First-principles data

TiSi2 (space group Fddd), Zn on Ti's site, with a the shortest axis and c the longest; LAK + defect scattering theory (remark: not checked against measurements); residual resistivity in the dilute limit (averaged over directions) 34.8 μΩ cm per at.%
NiSi$_2$ (space group No. 225), off-center substitutional N at the Ni site; LAK + defect scattering theory (remark: not checked against measurements; the real crystal may never be dilute in its defects); residual resistivity in the dilute limit 39.4 μΩ cm per at.%